{"formula": "Ba3Sb2O8", "sg": "R-3m", "case": "-2.4% biaxial strain in the (0001) plane", "xc": "r²SCAN+rVV10", "strain energy [meV atom⁻¹]": 7.355, "mean in-plane stress σ∥ (positive = tensile) [GPa]": -2.971}
{"formula": "rhombohedral barium titanate", "case": "under uniaxial strain of +0.75% in the [11-20] direction", "xc": "optB86b-vdW", "strain energy [meV atom⁻¹]": 0.344, "σ (uniaxial, tension positive) [GPa]": 1.088}
{"formula": "chalcopyrite magnesium silicon phosphide", "sg": "I-42d", "case": "+0.75% shear deformation between [100] and [001]", "xc": "AM05", "strain energy [meV atom⁻¹]": 0.183, "shear stress [GPa]": 0.377}
{"formula": "D023 Pd3In", "case": "(100) in-plane biaxial strain of +2%, no out-of-plane cell relaxation", "xc": "PET-MAD-S 1.6 (machine-learned potential)", "strain energy [meV atom⁻¹]": 11.28, "mean in-plane stress σ∥ (positive = tensile) [GPa]": 5.421}
{"formula": "In5As4Sb", "sg": "I-4m2", "case": "under uniaxial strain of +2.4% in the [001] direction, other dimensions fixed", "xc": "SOGGA", "strain energy [meV atom⁻¹]": 3.848, "σ (uniaxial, tension positive) [GPa]": 1.758}
{"formula": "LiSn2I5", "sg": "C2", "case": "under uniaxial strain of +2% in the [100] direction, other dimensions fixed", "xc": "mBEEF", "remark": "doubtful: the cell may not be fully relaxed", "strain energy [meV atom⁻¹]": 0.673}
{"formula": "Lu2Ti2O7", "sg": "C2/m", "case": "-3% uniaxial strain along [001]", "xc": "r²SCAN+SOC", "strain energy [meV atom⁻¹]": 5.091, "σ (uniaxial, tension positive) [GPa]": -3.739}
{"formula": "Ge2Si", "sg": "I-4m2", "case": "+3% shear deformation between [001] and [110]", "xc": "PET-OMAD-S (machine-learned potential)", "strain energy [meV atom⁻¹]": 3.380, "shear stress [GPa]": 1.638}
{"formula": "MgHgZn2S4", "sg": "R3m", "case": "+1.2% biaxial strain in the (0001) plane", "xc": "LDA", "strain energy [meV atom⁻¹]": 2.306, "mean in-plane stress σ∥ (positive = tensile) [GPa]": 1.456}
{"formula": "CsKWO2F4", "sg": "Cm", "case": "+3% biaxial strain in the (001) plane, other dimensions held", "xc": "r²SCAN", "strain energy [meV atom⁻¹]": 4.408, "mean in-plane stress σ∥ (positive = tensile) [GPa]": 1.204}
{"formula": "zincblende beryllium selenide", "sg": "F-43m", "case": "+2.25% shear deformation between [001] and [110]", "xc": "r²SCAN-L", "strain energy [meV atom⁻¹]": 1.839, "shear stress [GPa]": 1.528}
{"formula": "Pd3Zn", "sg": "Pm-3m", "case": "(001) biaxial strain, ε = -0.75%", "xc": "PET-OMAD-S (machine-learned potential)", "strain energy [meV atom⁻¹]": 0.371, "mean in-plane stress σ∥ (positive = tensile) [GPa]": -0.505}
{"formula": "Cu4Si", "sg": "I4/m", "case": "under uniaxial strain of +2.25% in the [001] direction", "xc": "PET-MAD-S 1.6 (machine-learned potential)", "strain energy [meV atom⁻¹]": 1.335, "σ (uniaxial, tension positive) [GPa]": 1.539}
{"formula": "CuNbO3", "sg": "C2/m", "case": "+2% biaxial strain in the (001) plane", "xc": "MACE-MPA-0+D3(BJ) (machine-learned potential)", "strain energy [meV atom⁻¹]": 3.665, "mean in-plane stress σ∥ (positive = tensile) [GPa]": 2.138}
{"formula": "In4GaP3Sb2", "sg": "R3m", "case": "+1.6% biaxial strain in the (11-20) plane, other dimensions held", "xc": "r²SCAN", "strain energy [meV atom⁻¹]": 5.879, "mean in-plane stress σ∥ (positive = tensile) [GPa]": 2.025}
{"formula": "Zn3WN4", "sg": "I-42m", "case": "(100) biaxial strain, ε = -1%", "xc": "r²SCAN", "strain energy [meV atom⁻¹]": 1.595, "mean in-plane stress σ∥ (positive = tensile) [GPa]": -2.060}
{"formula": "HfO2", "sg": "P42/nmc", "case": "+2% uniaxial strain along [110]", "xc": "r²SCAN", "strain energy [meV atom⁻¹]": 6.248, "σ (uniaxial, tension positive) [GPa]": 9.017}
{"formula": "silver aluminate (AgAlO2)", "sg": "P6_3/mmc", "case": "+3.38% shear deformation between [11-20] and [0001]", "xc": "OFR2", "strain energy [meV atom⁻¹]": 0.718, "shear stress [GPa]": 0.613}
{"formula": "Ge2S3", "sg": "R-3", "case": "under uniaxial strain of -1% in the [0001] direction", "xc": "r²SCAN+rVV10", "strain energy [meV atom⁻¹]": 0.090, "σ (uniaxial, tension positive) [GPa]": -0.109}
{"formula": "magnesium germanium nitride (MgGeN2)", "sg": "P3m1", "case": "under uniaxial strain of -3% in the [0001] direction, other dimensions fixed", "xc": "r²SCAN", "strain energy [meV atom⁻¹]": 10.68, "σ (uniaxial, tension positive) [GPa]": -9.205}
{"formula": "SrRh2As2", "sg": "I4/mmm", "case": "under uniaxial strain of +3.6% in the [001] direction, other dimensions fixed", "xc": "CHGNet 0.3.0 (machine-learned potential)", "strain energy [meV atom⁻¹]": 3.779, "σ (uniaxial, tension positive) [GPa]": 1.635}
{"formula": "ScGaAl2N4", "sg": "P-42m", "case": "(001) biaxial strain, ε = +1.5%", "xc": "r²SCAN", "strain energy [meV atom⁻¹]": 3.374, "mean in-plane stress σ∥ (positive = tensile) [GPa]": 3.079}
{"formula": "Al8P4As3Sb", "sg": "P3m1", "case": "-1.5% uniaxial strain along [11-20]", "xc": "PBEsol", "strain energy [meV atom⁻¹]": 1.757, "σ (uniaxial, tension positive) [GPa]": -1.692}
{"formula": "Sn3Si2Ge", "sg": "Imm2", "case": "(001) in-plane biaxial strain of -1.5%, no out-of-plane cell relaxation", "xc": "GFN1-xTB (tight binding)", "strain energy [meV atom⁻¹]": 5.880, "mean in-plane stress σ∥ (positive = tensile) [GPa]": -2.340}
{"formula": "Sn3Ge5", "sg": "P-4m2", "case": "(110) biaxial strain, ε = -1.5%", "xc": "PET-MAD-S 1.6 (machine-learned potential)", "strain energy [meV atom⁻¹]": 3.068, "mean in-plane stress σ∥ (positive = tensile) [GPa]": -1.182}
{"formula": "CoPd3", "sg": "P4/mmm", "case": "(001) biaxial strain, ε = -2%", "xc": "CHGNet 0.3.0 (machine-learned potential)", "strain energy [meV atom⁻¹]": 5.009, "mean in-plane stress σ∥ (positive = tensile) [GPa]": -2.901}
{"formula": "Si3GeTe4I4", "sg": "P1", "case": "(010) in-plane biaxial strain of -2.25%, no out-of-plane cell relaxation", "xc": "r²SCAN+D3(BJ)", "strain energy [meV atom⁻¹]": 4.024, "mean in-plane stress σ∥ (positive = tensile) [GPa]": -0.873}
{"formula": "Pb2SeTe", "sg": "R-3m", "case": "-1.5% biaxial strain in the (0001) plane", "xc": "GFN1-xTB (tight binding)", "strain energy [meV atom⁻¹]": 3.236, "mean in-plane stress σ∥ (positive = tensile) [GPa]": -1.253}
{"formula": "InAl2N3", "sg": "Imm2", "case": "(001) biaxial strain, ε = +1.2%", "xc": "PET-MAD-S 1.6 (machine-learned potential)", "strain energy [meV atom⁻¹]": 2.600, "mean in-plane stress σ∥ (positive = tensile) [GPa]": 2.871}
{"formula": "lead(IV) sulfide (PbS2)", "sg": "I4/mcm", "case": "under uniaxial strain of +2.4% in the [100] direction", "xc": "PBEsol", "strain energy [meV atom⁻¹]": 1.556, "σ (uniaxial, tension positive) [GPa]": 0.922}
{"formula": "rutile-type ZrO2", "sg": "P42/mnm", "case": "+2% biaxial strain in the (001) plane", "xc": "MS-PBEl", "strain energy [meV atom⁻¹]": 9.746, "mean in-plane stress σ∥ (positive = tensile) [GPa]": 6.104}
{"formula": "K2ThBr6", "sg": "P-31m", "case": "-2% uniaxial strain along [11-20]", "xc": "r²SCAN+D3(BJ)", "strain energy [meV atom⁻¹]": 0.631, "σ (uniaxial, tension positive) [GPa]": -0.250}